{"compound": "hydroxylated monoclinic HfO2(-111), with 2.3 terminal OH, 2.3 bridging OH and 2.3 H2O per nm²", "system": "F atom (bonded to 2 Hf of the surface) of reacted F2 (split into 2 × F (on Hf)), coverage 0.76 per nm²", "method": "r2SCAN on r2SCAN+rVV10 geometries", "remark": "other products may be lower", "ground-state q_Bader(F) [e]": -0.78, "Bader charge of F with the core hole (hole charge included) [e]": -0.03, "adsorbate Bader electron gain in the core-hole state (overstates charge transfer)": 0.24}